Relaxed structures from a DFT study of interstitial O in amorphous In-Ga oxide (In:Ga = 1:5)

They can include metastable forms and reference structures, such as a clean host or a free molecule. Learned potentials proposed many of the starting structures, and made any amorphous part.

A periodic cell (Ga60In12O109, charge -1, net moment 1 μB), relaxed in HSE06:
181
Lattice="12.9607 0 0 0 12.9607 0 0 0 12.9607" pbc="T T T"
O 4.876 11.797 0.133
O 12.957 2.406 0.244
O 3.248 5.096 0.184
Ga 5.467 0.988 0.314
O 10.643 10.201 0.254
Ga 11.899 4.001 0.609
O 10.404 5.628 0.785
Ga 4.537 6.258 0.84
O 7.783 10.809 0.813
O 5.309 2.899 0.946
Ga 3.067 12.309 0.896
In 12.253 8.948 0.997
Ga 11.387 11.938 0.974
Ga 8.519 12.68 0.968
O 0.564 5.036 1.097
O 7.858 7.311 1.143
O 3.491 7.752 1.132
O 2.639 2.845 1.35
O 5.559 9.363 1.319
Ga 9.483 2.935 1.365
O 8.01 4.081 1.352
O 1.054 8.047 1.472
Ga 6.086 11.19 1.531
O 4.256 0.57 1.712
O 2.59 10.632 1.715
O 6.778 0.009 1.801
Ga 0.385 1.514 1.815
O 1.58 0.065 1.902
O 8.794 1.371 1.886
O 12.555 10.777 1.92
O 10.584 8.203 2.048
In 9.206 9.771 2.016
O 11.841 0.483 2.15
Ga 6.333 3.87 2.149
O 5.765 5.636 2.097
O 11.033 3.458 2.232
Ga 1.682 4.164 2.218
O 9.837 11.785 2.19
Ga 4.025 9.543 2.31
Ga 10.264 6.416 2.42
Ga 3.709 2.061 2.61
Ga 1.095 11.4 2.701
Ga 2.076 7.309 2.834
Ga 7.241 7.204 2.905
O 2.71 5.508 2.989
O 0.66 2.887 3.12
O 4.958 11.101 3.052
Ga 7.475 1.023 3.275
O 7.756 9.048 3.323
O 6.874 2.784 3.582
O 11.586 5.833 3.567
O 8.776 6.249 3.582
O 3.356 8.474 3.609
O 4.417 3.392 3.723
In 10.726 0.019 3.813
O 3.33 1.009 4.13
In 11.825 3.613 4.156
O 11.772 9.013 4.199
Ga 4.561 12.478 4.228
O 1.012 7.155 4.339
O 5.966 7.264 4.275
O 8.853 0.656 4.4
Ga 3.673 4.967 4.521
O 0.822 11.338 4.499
O 6.212 0.266 4.685
Ga 12.119 7.242 4.67
O 9.897 3.823 5.003
Ga 7.19 9.455 5.038
O 11.41 1.563 5.141
Ga 5.938 3.062 5.187
Ga 9.499 5.564 5.226
Ga 4.229 8.202 5.234
O 10.933 11.482 5.244
Ga 12.418 10.329 5.454
Ga 3.104 2.114 5.611
O 2.55 3.882 5.633
O 5.412 4.856 5.58
O 3.713 11.723 5.616
O 3.466 6.474 5.656
O 5.463 9.503 5.7
O 7.948 10.984 5.661
Ga 6.682 6.595 5.817
In 9.257 1.989 5.927
O 10.828 6.624 5.95
O 7.912 8.037 6.005
O 12.793 3.69 6.087
Ga 1.614 7.62 6.062
O 12.754 8.518 6.168
Ga 7.044 12.516 6.222
In 1.813 12.126 6.257
O 4.787 2.169 6.398
O 7.36 2.748 6.435
O 8.019 5.481 6.395
O 2.876 8.887 6.392
Ga 9.633 11.521 6.574
O 2.032 1.188 6.732
Ga 12.063 2.167 6.794
O 8.627 0.122 6.981
Ga 1.322 4.533 6.969
O 0.743 6.28 6.996
O 0.246 10.972 7.066
Ga 4.486 5.512 7.199
In 4.346 10.534 7.246
O 5.582 6.999 7.267
O 9.864 9.709 7.254
O 10.418 2.415 7.614
Ga 7.489 4.166 7.58
Ga 8.696 8.377 7.59
O 5.877 12.117 7.638
In 11.793 7.059 7.739
O 12.847 1 7.967
O 3.002 5.071 8.118
O 2.631 11.381 8.126
O 10.818 11.823 8.105
Ga 5.033 2.521 8.207
O 5.731 4.262 8.225
Ga 1.589 1.718 8.515
O 9.664 7.124 8.529
O 0.939 3.54 8.553
Ga 1.178 10.355 8.563
O 7.414 9.029 8.771
Ga 10.858 10.129 8.752
O 8.783 4.266 8.892
Ga 5.895 7.861 8.913
O 12.092 8.83 8.94
O 4.672 9.311 8.904
O 3.382 2.399 8.988
Ga 12.084 12.723 9.037
Ga 9.98 2.814 9.331
O 6.155 1.634 9.376
O 1.74 8.77 9.362
Ga 6.137 12.725 9.364
O 12.391 6.127 9.535
Ga 8.708 5.998 9.606
Ga 2.935 4.108 9.691
O 6.937 6.439 9.7
O 4.487 6.952 9.947
O 0.149 11.34 9.867
Ga 3.433 8.467 10.003
O 1.552 0.847 10.11
Ga 12.84 4.387 10.065
O 7.712 11.967 10.076
O 10.903 0.458 10.244
O 11.561 3.081 10.2
O 8.723 1.843 10.281
Ga 7.801 10.038 10.299
O 9.817 10.31 10.261
O 4.569 12.282 10.324
In 0.173 7.929 10.523
Ga 9.132 0.053 10.742
Ga 5.606 5.537 10.751
Ga 3.124 0.476 10.882
Ga 7.072 2.43 10.934
O 4.33 4.18 10.93
O 1.575 4.325 10.932
O 6.156 9.86 11.237
O 9.278 5.9 11.323
O 6.95 4.206 11.372
Ga 4.63 10.831 11.521
O 8.402 8.712 11.595
Ga 10.11 9.286 11.75
O 3.44 9.382 11.652
Ga 0.687 11.445 11.681
O 1.639 7.13 11.784
In 11.579 1.516 11.9
O 12.326 5.069 11.921
O 11.427 7.943 11.906
O 6.867 1.085 12.143
O 3.962 1.59 12.091
Ga 10.898 6.176 12.065
O 2.4 12.113 12.092
O 0.659 9.64 12.227
Ga 1.434 5.42 12.443
O 5.859 6.515 12.421
O 12.427 12.529 12.506
O 9.643 12.878 12.508
O 10.371 3.022 12.722
Ga 3.858 3.36 12.719
In 6.708 8.541 12.786
In 7.897 5.51 12.862
Ga 2.179 8.56 12.91

A periodic cell (Ga60In12O109, charge -2), relaxed in r2SCAN:
181
Lattice="12.9607 0 0 0 12.9607 0 0 0 12.9607" pbc="T T T"
In 7.02 8.814 0.017
O 10.838 10.287 0.081
O 3.252 5.104 0.197
O 4.851 11.73 0.155
Ga 5.47 0.968 0.316
O 0.029 2.447 0.251
Ga 11.875 4.014 0.624
O 7.691 10.829 0.711
O 10.484 5.555 0.78
Ga 4.586 6.288 0.79
In 12.275 8.944 0.889
Ga 11.377 11.929 0.897
Ga 3.056 12.265 0.894
O 5.295 2.869 0.963
Ga 8.517 12.53 0.992
O 0.549 5.052 1.108
O 3.521 7.774 1.123
O 7.87 7.252 1.156
O 2.624 2.837 1.339
O 8.004 4.028 1.321
Ga 9.475 2.869 1.351
O 1.065 8.035 1.429
O 5.642 9.302 1.476
Ga 6.073 11.186 1.58
O 4.237 0.551 1.694
O 2.567 10.577 1.694
O 6.765 0.007 1.822
Ga 0.398 1.496 1.797
O 10.57 8.133 1.823
O 1.57 0.023 1.918
O 8.857 1.275 1.915
O 12.507 10.751 1.938
O 11.821 0.488 2.08
Ga 6.326 3.873 2.148
O 5.721 5.608 2.098
Ga 1.665 4.153 2.217
O 9.851 11.696 2.231
O 11.006 3.432 2.255
Ga 4.021 9.496 2.302
Ga 10.311 6.392 2.386
Ga 3.73 2.068 2.581
Ga 1.068 11.347 2.701
Ga 2.037 7.313 2.832
Ga 7.336 7.306 2.917
O 2.644 5.512 3.022
In 9.86 9.739 2.969
O 0.653 2.867 3.125
O 4.901 11.105 3.07
Ga 7.468 1.016 3.272
O 7.912 9.12 3.401
O 6.9 2.79 3.582
O 11.596 5.878 3.61
O 8.825 6.283 3.581
O 3.338 8.456 3.619
O 4.433 3.398 3.711
In 10.694 0.108 3.754
O 3.306 1.023 4.104
In 11.83 3.649 4.163
O 6.03 7.343 4.247
O 11.416 9.106 4.188
Ga 4.513 12.483 4.236
O 0.933 7.324 4.305
O 8.815 0.648 4.438
Ga 3.676 4.973 4.503
O 0.763 11.249 4.5
O 6.171 0.281 4.686
Ga 12.029 7.401 4.679
O 9.895 3.838 5.029
O 11.401 1.573 5.139
Ga 7.146 9.452 5.073
Ga 5.937 3.071 5.175
Ga 9.508 5.586 5.233
O 10.833 11.499 5.173
Ga 4.192 8.216 5.256
Ga 12.299 10.253 5.444
Ga 3.088 2.103 5.597
O 2.552 3.877 5.613
O 5.428 4.883 5.558
O 3.458 6.475 5.642
O 3.651 11.751 5.632
O 5.418 9.532 5.705
O 7.907 10.996 5.686
Ga 6.678 6.59 5.793
In 9.237 2.002 5.949
O 10.771 6.697 5.97
O 7.907 8.04 6.018
O 12.794 3.687 6.096
Ga 1.55 7.662 6.066
O 12.754 8.498 6.24
Ga 6.994 12.537 6.228
In 1.717 12.102 6.252
O 4.777 2.177 6.383
O 8.021 5.495 6.406
O 2.853 8.893 6.417
O 7.339 2.765 6.452
Ga 9.59 11.562 6.567
O 2.016 1.179 6.72
Ga 12.061 2.163 6.796
O 8.566 0.149 7.012
Ga 1.339 4.519 6.965
O 0.761 6.25 6.971
O 0.116 10.975 7.054
Ga 4.478 5.536 7.196
O 5.565 7.032 7.233
O 9.893 9.715 7.208
In 4.281 10.552 7.267
O 10.42 2.389 7.632
Ga 7.486 4.189 7.6
Ga 8.736 8.368 7.581
O 5.825 12.133 7.642
In 11.835 7.091 7.726
O 12.847 0.985 7.958
O 3.003 5.046 8.108
O 2.521 11.345 8.123
O 10.753 11.876 8.093
Ga 5.035 2.522 8.193
O 5.716 4.276 8.223
Ga 1.591 1.698 8.512
Ga 1.062 10.279 8.529
O 0.95 3.525 8.556
O 9.707 7.155 8.571
O 7.426 9.044 8.731
Ga 10.858 10.164 8.723
O 8.806 4.27 8.892
Ga 5.912 7.872 8.897
O 12.139 8.904 8.944
O 4.689 9.335 8.92
O 3.387 2.367 8.985
Ga 12.059 12.725 9.029
O 1.748 8.723 9.322
O 6.163 1.635 9.358
Ga 9.978 2.802 9.35
Ga 6.143 12.724 9.368
O 12.414 6.132 9.515
Ga 8.728 6.011 9.617
O 6.948 6.425 9.645
Ga 2.933 4.085 9.688
O 4.486 6.93 9.886
O 0.108 11.339 9.851
Ga 3.438 8.451 9.984
O 1.541 0.842 10.121
Ga 12.85 4.392 10.065
O 7.715 11.969 10.072
O 11.579 3.07 10.19
O 9.806 10.347 10.222
O 10.904 0.453 10.262
O 8.728 1.825 10.303
Ga 7.817 10.027 10.271
O 4.578 12.263 10.325
In 0.195 7.921 10.526
Ga 5.604 5.541 10.73
Ga 9.142 0.029 10.784
Ga 3.128 0.463 10.882
Ga 7.064 2.41 10.927
O 4.329 4.169 10.92
O 1.584 4.299 10.942
O 6.945 4.184 11.327
O 9.274 5.849 11.338
O 6.211 9.828 11.257
O 8.478 8.655 11.524
Ga 4.677 10.793 11.512
O 3.461 9.368 11.627
Ga 0.694 11.451 11.646
Ga 10.146 9.322 11.724
O 1.683 7.115 11.769
In 11.644 1.531 11.886
O 12.34 5.07 11.898
O 11.438 7.926 11.858
O 6.86 1.054 12.129
O 3.972 1.589 12.077
Ga 10.895 6.171 12.057
O 2.407 12.102 12.082
O 0.707 9.634 12.173
O 5.879 6.479 12.383
Ga 1.44 5.415 12.452
O 12.514 12.587 12.511
O 9.673 12.836 12.555
O 10.379 2.988 12.718
Ga 3.857 3.367 12.708
In 7.82 5.504 12.849
Ga 2.217 8.561 12.894

A periodic cell (Ga60In12O109, charge -2), relaxed in HSE06:
181
Lattice="12.9607 0 0 0 12.9607 0 0 0 12.9607" pbc="T T T"
In 7.048 8.869 0.063
O 10.853 10.285 0.088
O 0.008 2.432 0.248
O 3.225 5.094 0.181
O 4.835 11.748 0.154
Ga 5.452 0.989 0.298
Ga 11.872 4.011 0.613
O 7.683 10.853 0.747
O 10.514 5.565 0.784
Ga 4.565 6.268 0.792
O 5.307 2.872 0.912
In 12.293 8.954 0.888
Ga 11.383 11.925 0.914
Ga 3.045 12.277 0.899
Ga 8.518 12.544 1.003
O 0.543 5.037 1.079
O 3.522 7.77 1.111
O 7.824 7.255 1.165
O 2.632 2.842 1.346
O 8.005 4.049 1.308
Ga 9.472 2.884 1.35
O 1.072 8.037 1.428
O 5.621 9.349 1.457
Ga 6.052 11.226 1.581
O 4.229 0.565 1.682
O 2.569 10.604 1.723
O 6.759 0.03 1.821
Ga 0.375 1.498 1.799
O 10.601 8.14 1.836
O 1.56 0.039 1.924
O 8.842 1.292 1.901
O 12.518 10.751 1.946
O 11.816 0.478 2.102
Ga 6.32 3.862 2.109
O 5.641 5.549 2.104
Ga 1.659 4.157 2.196
O 9.861 11.695 2.238
O 11.003 3.442 2.252
Ga 4.019 9.516 2.306
Ga 10.373 6.392 2.391
Ga 3.683 2.037 2.604
Ga 1.069 11.365 2.712
Ga 2.042 7.322 2.833
Ga 7.421 7.341 2.948
O 2.614 5.511 3.029
In 9.9 9.747 2.979
O 0.644 2.875 3.107
O 4.9 11.122 3.076
Ga 7.463 1.026 3.268
O 7.963 9.136 3.428
O 6.859 2.785 3.557
O 11.643 5.88 3.619
O 8.887 6.298 3.579
O 3.361 8.449 3.607
O 4.377 3.351 3.743
In 10.695 0.101 3.772
O 3.295 0.986 4.122
In 11.834 3.646 4.157
O 6.089 7.332 4.229
O 11.429 9.112 4.205
O 0.944 7.368 4.307
Ga 4.527 12.476 4.263
O 8.823 0.672 4.418
Ga 3.666 4.962 4.491
O 0.773 11.262 4.509
O 6.184 0.269 4.698
Ga 12.043 7.409 4.691
O 9.912 3.844 5.027
O 11.396 1.572 5.137
Ga 7.161 9.446 5.091
Ga 5.927 3.07 5.165
Ga 9.523 5.587 5.237
O 10.841 11.498 5.183
Ga 4.179 8.218 5.256
O 5.42 4.873 5.54
Ga 12.319 10.262 5.452
Ga 3.095 2.105 5.596
O 2.557 3.877 5.632
O 3.477 6.472 5.622
O 3.67 11.728 5.648
O 5.425 9.507 5.703
O 7.91 10.99 5.705
Ga 6.678 6.591 5.792
In 9.243 2.009 5.935
O 10.787 6.693 5.972
O 7.904 8.039 6.046
O 12.798 3.675 6.08
Ga 1.54 7.672 6.072
Ga 7.007 12.533 6.239
O 12.753 8.503 6.253
In 1.744 12.095 6.256
O 4.784 2.164 6.377
O 7.348 2.77 6.422
O 8.02 5.487 6.379
O 2.854 8.883 6.419
Ga 9.599 11.555 6.576
O 2.02 1.167 6.713
Ga 12.057 2.164 6.791
O 0.752 6.25 6.95
O 8.587 0.15 6.991
Ga 1.33 4.521 6.958
O 0.15 10.973 7.056
Ga 4.472 5.521 7.171
O 5.569 7.008 7.236
O 9.877 9.716 7.234
In 4.302 10.543 7.272
O 10.414 2.397 7.618
Ga 7.484 4.187 7.576
Ga 8.73 8.366 7.608
In 11.832 7.092 7.726
O 5.843 12.119 7.652
O 12.841 0.995 7.96
O 3 5.07 8.104
O 2.547 11.338 8.12
O 10.777 11.861 8.093
Ga 5.035 2.516 8.183
O 5.718 4.262 8.191
Ga 1.595 1.704 8.498
O 0.941 3.526 8.539
Ga 1.084 10.301 8.543
O 9.692 7.13 8.569
Ga 10.86 10.157 8.733
O 7.424 9.019 8.766
O 8.794 4.265 8.879
Ga 5.906 7.85 8.899
O 4.695 9.321 8.912
O 3.381 2.397 8.95
O 12.122 8.886 8.954
Ga 12.062 12.732 9.032
O 6.152 1.624 9.349
Ga 9.969 2.802 9.335
O 1.744 8.739 9.334
Ga 6.139 12.715 9.379
O 12.423 6.13 9.496
Ga 8.714 5.993 9.625
O 6.937 6.406 9.649
Ga 2.931 4.097 9.672
O 4.486 6.94 9.903
O 0.115 11.345 9.856
Ga 3.439 8.46 9.981
O 1.566 0.833 10.092
Ga 12.839 4.389 10.05
O 7.717 11.963 10.075
O 11.564 3.072 10.181
O 9.806 10.328 10.225
O 10.9 0.446 10.268
O 8.724 1.823 10.29
Ga 7.816 10.021 10.29
O 4.577 12.251 10.335
In 0.19 7.91 10.514
Ga 5.595 5.531 10.735
Ga 9.131 0.036 10.787
Ga 3.123 0.444 10.889
Ga 7.058 2.406 10.914
O 4.316 4.17 10.912
O 1.572 4.308 10.914
O 6.947 4.175 11.311
O 6.22 9.838 11.289
O 9.257 5.867 11.352
Ga 4.683 10.787 11.529
O 8.482 8.685 11.568
O 3.455 9.374 11.621
Ga 10.161 9.324 11.73
Ga 0.68 11.448 11.659
O 1.66 7.113 11.764
In 11.623 1.528 11.886
O 12.325 5.067 11.878
O 11.44 7.923 11.851
O 6.836 1.048 12.104
O 3.952 1.59 12.067
Ga 10.889 6.172 12.058
O 2.384 12.111 12.095
O 0.709 9.634 12.184
Ga 1.429 5.407 12.428
O 5.862 6.43 12.392
O 12.495 12.585 12.514
O 9.654 12.836 12.553
O 10.379 2.985 12.721
Ga 3.851 3.365 12.703
In 7.79 5.515 12.841
Ga 2.218 8.543 12.884

A periodic cell (Ga60In12O108), relaxed in r2SCAN:
180
Lattice="12.9607 0 0 0 12.9607 0 0 0 12.9607" pbc="T T T"
O 4.882 11.803 0.146
O 0.033 2.363 0.221
O 3.281 5.106 0.203
Ga 5.471 0.974 0.331
O 10.595 10.128 0.297
Ga 11.966 3.942 0.578
O 10.237 5.776 0.78
Ga 4.572 6.275 0.85
O 7.763 10.776 0.793
Ga 3.074 12.306 0.895
O 5.303 2.901 0.992
In 12.229 8.917 1.008
Ga 11.369 11.911 0.993
Ga 8.514 12.682 0.97
O 0.586 5.026 1.102
O 7.905 7.42 1.189
O 3.466 7.724 1.176
O 5.529 9.356 1.343
O 2.634 2.836 1.355
Ga 9.495 2.941 1.353
O 8.028 4.085 1.353
O 1.039 8.031 1.457
Ga 6.085 11.181 1.555
O 4.264 0.559 1.742
O 2.573 10.617 1.706
O 6.791 0 1.816
Ga 0.403 1.498 1.815
O 1.58 0.047 1.891
O 8.82 1.375 1.906
In 9.178 9.73 2.038
O 12.513 10.742 1.99
O 11.837 0.485 2.136
Ga 6.369 3.885 2.149
O 5.815 5.672 2.125
O 11.05 3.511 2.192
Ga 1.691 4.154 2.245
O 9.813 11.774 2.187
O 10.702 8.271 2.383
Ga 4.015 9.568 2.35
Ga 10.224 6.463 2.462
Ga 3.721 2.065 2.617
Ga 1.084 11.396 2.696
Ga 2.12 7.302 2.782
Ga 7.175 7.213 2.918
O 2.733 5.5 2.999
O 0.657 2.868 3.13
O 4.957 11.11 3.082
Ga 7.474 1.039 3.284
O 7.696 9.061 3.346
O 11.584 5.809 3.543
O 6.88 2.807 3.597
O 8.724 6.252 3.605
O 3.33 8.5 3.639
In 10.705 0.019 3.797
O 4.392 3.374 3.781
O 3.282 1.011 4.136
In 11.803 3.584 4.144
Ga 4.545 12.508 4.236
O 1.001 7.184 4.275
O 5.895 7.285 4.307
O 8.829 0.623 4.424
Ga 3.667 4.982 4.548
O 0.796 11.378 4.503
O 6.19 0.318 4.698
Ga 12.141 7.104 4.72
O 9.842 3.781 4.949
Ga 7.166 9.47 5.061
O 11.408 1.537 5.152
Ga 5.91 3.053 5.195
Ga 9.428 5.511 5.229
O 10.877 11.372 5.161
Ga 4.236 8.241 5.253
Ga 12.434 10.431 5.515
Ga 3.075 2.154 5.598
O 2.508 3.926 5.649
O 5.372 4.873 5.606
O 3.72 11.73 5.628
O 3.412 6.509 5.671
O 12.433 8.631 5.742
O 7.925 11.006 5.663
Ga 6.643 6.591 5.833
O 5.454 9.534 5.751
In 9.241 1.975 5.949
O 10.795 6.527 5.955
Ga 1.697 7.572 5.981
O 7.89 8.025 5.998
O 12.748 3.718 6.084
Ga 7.034 12.551 6.229
In 1.835 12.169 6.277
O 4.749 2.182 6.417
O 7.975 5.465 6.42
O 2.821 8.93 6.391
O 7.325 2.726 6.457
Ga 9.606 11.5 6.562
O 2.013 1.237 6.74
Ga 12.062 2.172 6.805
O 0.634 6.346 6.87
O 8.632 0.116 7.012
Ga 1.266 4.57 6.973
O 0.299 10.95 7.09
Ga 4.461 5.515 7.251
O 5.537 7.02 7.278
O 9.821 9.705 7.261
In 4.362 10.573 7.293
O 10.416 2.43 7.622
Ga 7.451 4.144 7.607
Ga 8.651 8.376 7.593
O 5.871 12.159 7.654
In 11.701 7.021 7.759
O 12.845 0.99 7.965
O 10.869 11.802 8.033
O 2.931 5.132 8.139
Ga 5.006 2.513 8.227
O 2.653 11.445 8.173
O 5.687 4.271 8.252
Ga 1.567 1.744 8.532
O 0.882 3.559 8.542
O 9.632 7.129 8.531
Ga 1.236 10.367 8.592
Ga 10.863 10.119 8.732
O 7.374 9.052 8.756
O 8.761 4.246 8.901
Ga 5.871 7.867 8.933
O 12.097 8.803 8.87
O 4.64 9.312 8.939
O 3.351 2.426 9.014
Ga 12.09 12.704 9.031
Ga 9.977 2.806 9.347
O 6.151 1.662 9.403
O 1.748 8.769 9.377
Ga 6.138 12.753 9.386
O 12.392 6.11 9.536
Ga 8.687 5.982 9.601
Ga 2.946 4.148 9.717
O 6.925 6.441 9.695
O 0.145 11.316 9.869
O 4.478 6.93 9.977
O 1.517 0.864 10.132
Ga 12.834 4.371 10.08
Ga 3.425 8.442 10.054
O 7.711 11.97 10.074
O 10.893 0.426 10.226
O 11.566 3.054 10.215
O 8.726 1.839 10.31
Ga 7.792 10.047 10.282
O 9.84 10.334 10.255
O 4.564 12.304 10.33
In 0.17 7.933 10.516
Ga 9.129 0.039 10.747
Ga 5.632 5.538 10.792
Ga 3.109 0.495 10.883
O 4.346 4.177 10.947
Ga 7.082 2.452 10.969
O 1.574 4.324 10.951
O 6.151 9.883 11.231
O 9.301 5.88 11.29
O 6.971 4.228 11.415
O 8.401 8.687 11.542
Ga 4.618 10.847 11.521
Ga 10.102 9.278 11.73
O 3.448 9.379 11.692
Ga 0.691 11.434 11.682
O 1.667 7.137 11.773
In 11.574 1.474 11.898
O 11.433 7.943 11.907
O 12.317 5.063 11.952
O 3.965 1.585 12.11
Ga 10.895 6.172 12.07
O 2.407 12.104 12.086
O 6.884 1.087 12.171
O 0.645 9.635 12.231
Ga 1.476 5.435 12.46
O 5.9 6.547 12.45
O 12.411 12.482 12.521
O 9.656 12.861 12.518
O 10.391 3.03 12.712
Ga 3.866 3.359 12.734
In 6.731 8.606 12.803
In 7.975 5.577 12.905
Ga 2.171 8.576 12.925
